According to r²SCAN on r²SCAN+rVV10 geometries, a Si atom (in SiH3; bonded to 3 H, and to O of the surface) of reacted trisilylamine (split into H6NSi2 (on Hf) and SiH3 (on O)) on surface-fluorinated monoclinic HfO2(001) bearing 7.6 bridging fluorine atoms per square nanometer (adsorbed at a surface density of 0.95 × 10¹⁴ per cm²) (remark: one of several forms of this termination; the surface is metastable, as it has a lower form; other products may be lower) has an initial-state Bader charge of Si (no core hole) of 2.77 e, a Bader charge of Si with the core hole (hole charge included) of 2.15 e and a gain in QTAIM electron population of the adsorbate due to the core hole (exaggerates the charge transfer) of 0.29.

According to HSE06 on r²SCAN+rVV10 geometries, wurtzite AlN co-doped with Zn (16.7% of cation sites) and Si (16.7% of cation sites) ((0001)-oriented film at +3% epitaxial strain, biaxial, one Al32Zn8Si8N48 special quasirandom structure, uniform switching through the hexagonal layered (h-BN-type) phase) has a calculated energy gap (at the transition state) of 3.7 eV.

According to harmonic transition-state theory on RPBE//rev-vdW-DF2, the reaction Ti(CH3)Cl3* + AlCl2* → Ti(CH3)Cl2* + AlCl3* on the Al-terminated Al3Ti(110) surface has a common logarithm of the rate constant of the forward reaction in s⁻¹ per site, at 200 °C and unit coverages of 8.1, a common logarithm of the rate constant of the forward reaction in s⁻¹ per site, at 300 °C and unit coverages of 8.9, a common logarithm of the rate constant of the forward reaction in s⁻¹ per site, at 400 °C and unit coverages of 9.4 and a common logarithm of the rate constant of the back reaction in s⁻¹ per site, at 300 °C and unit coverages of 9.4.

According to r2SCAN meta-GGA, substitutional N on the Si sublattice with added H, close to the interface of SiO2 on Si(001) (model 2) (3.1 Å on the silicon side of interface no. 1) (remark: one site in one model; not checked against measurements) has a passivation energy relative to H2 molecules (negative if exothermic) with the Fermi level at Si midgap of -0.81 eV.

According to HSE06 hybrid DFT, Be on Al's site next to Ti on Al's site in wurtzite AlN in P63mc (charge +1, spin 1/2, about Cs symmetry, nucleus: N with 4 Al at 1.89 to 1.90 Å, 2.89 Å from the atom with the most spin, mean of 2 alike) has a nitrogen-14 hyperfine interaction tensor eigenvalue closest to zero of 1.01 MHz, a nitrogen-14 hyperfine interaction tensor eigenvalue with the middle absolute value of 1.05 MHz, a largest-magnitude principal value of the ¹⁴N hyperfine tensor of 8.45 MHz and a core-polarization contribution to the ¹⁴N isotropic hyperfine coupling constant of -2.31 MHz.

According to DLPNO-CCSD(T)/CBS//B3LYP-D4 plus ωB97M-V/SMD solvation, the aqueous cleavage of the Si-As bond of SiF3-AsH2 (a cluster model of arsenic-doped silicon) by HF (extra explicit waters: 3, etchant: 1 M, mechanism: associative) (remark: this method missed its lab check; in ωB97M-V/SMD it lies below a neighboring minimum, so is no barrier from that side) has a G_rel of the Si–F bond-forming, H-transfer transition state TS1 (25 °C, zero at separated reactants) of 42.2 kJ/mol.

At the r²SCAN ΔSCF on r²SCAN+rVV10 geometries level, a Hf atom (bonded to 4 O, and to 3 O of the surface) of intact adsorbed Hf(OEt)4 on amorphous Al2O3 with 7.2 OH groups/nm² (adsorbed at a surface density of 0.45 × 10¹⁴ per cm²) (remark: not checked against measurements; one small patch, and a learned potential made the glass; the surface is metastable, as it has a lower form; a bond of the surface opens; less sure for a transition metal in a compound) shows a core-level Hf 4f7/2 binding-energy shift (relative to Hf bonded to 4 O in gaseous Hf(OEt)4) of -0.36 eV, an initial-state part of the Hf 4f7/2 shift (relative to Hf bonded to 4 O in gaseous Hf(OEt)4) of 0.49 eV and a final-state (screening) part of the Hf 4f7/2 shift (relative to Hf bonded to 4 O in gaseous Hf(OEt)4) of -0.85 eV.

At the DFT (PBEsol) level, a single Co adatom on monolayer h-BN under 1.5% of biaxial tension (remark: the same calculation in r2SCAN+rVV10 missed its lab check on metal adatoms; a closer site of lower spin may have been missed) shows an adatom adsorption energy, E_ads = E(slab+atom) − E(slab) − E(atom) of -0.974 eV.

According to rev-vdW-DF2, an ordered monolayer of the phosphonic acid C11H25O3P (R-PO(OH)2 → RPO3H* + H*, R = undecyl, H* on a surface anion) on unpassivated (110) face of rutile-structured SnO2 (molecular coverage 2.33 nm⁻², 1 per periodic cell) (remark: this kind of calculation missed its lab check; sensitive to the slab's thickness; protons moved, so the layer isn't quite the equation's product) has a monolayer thickness d between the uppermost atoms of the uncoated substrate and of the molecules, neglecting H of 8.1 angstrom.

According to r²SCAN-D4//ωB97X-D3(BJ), the product complex of the gas-phase ligand exchange ScCp2Cl + GeH4 → ScHCp2 + GeH3Cl (in the singlet electronic state) (remark: not checked against measurements) has a ΔH(298 K) relative to separated reactants of 85.3 kJ/mol.

At the LAK on r²SCAN geometries level, an In atom (bonded to 5 O; to 6 O without the defect; 2.54 Å from the defect) at an O vacancy with one H 4.0 Å away (charge -1; as H on metal; the missing O was bonded to 2 In and 1 Ga; the metals nearest to the vacant site are Zn at 1.7 Å, In at 2.0 Å, In at 2.5 Å, Zn at 3.0 Å and Ga at 3.5 Å) in amorphous phase of InGaZnO4 (270 K/ps quench) (remark: such values missed their lab check, which had only other elements; a learned potential made the glass; it may ionize in a larger cell; metals trap two of the electrons, and in HSE06 such forms are almost never as stable as charge +1) shows a nuclear quadrupole interaction constant C_Q(¹¹⁵In) of 205 MHz.

According to HSE06 hybrid DFT, Fe on Ga's site next to Mg on Ga's site in β-Ga2O3 in C2/m (in its lowest form at each charge) (remark: the supercell may bias an open shell's anisotropy; not checked against measurements) has a Fermi level above EV at which the stable charge state changes between 0 and -1, for a hydrostatic volume change of -1.5% of 1.238 eV, a Fermi level above EV at which the stable charge state changes between 0 and -1, for a hydrostatic volume change of +1.5% of 1.129 eV, an ε(0/-1) − E_VBM at -2% biaxial (001) strain of 1.279 eV, an ε(0/-1) − E_VBM at +2% biaxial (001) strain of 1.009 eV, an ε(0/-1) − E_VBM under [100] uniaxial stress at -1% strain of 1.164 eV and an ε(0/-1) − E_VBM under [100] uniaxial stress at +1% strain of 1.202 eV.